{"formula": "(100)-oriented ThZn4 surface", "sg": "I4/mmm, #139", "case": "4.2 Å film", "xc": "PET-OMat-S (machine-learned potential)", "E_surf [J/m^2]": 1.1}